Calculated properties

With LAK ΔSCF on r2SCAN geometries, we obtain for the nearest metal to an H on metal at an O vacancy holding one H (charge -1; with two electrons trapped on metals) in In-Ga-Zn oxide (amorphous, 2:3:1 metal atomic ratio) (remark: not checked against measurements; a learned potential made the glass; most sites are probably less stable than at charge +1) a 1-sigma scatter of the In 3d core-electron binding energy shift (ΔCEBE) across 5 sites where the atom concerned is indium of 0.31 eV.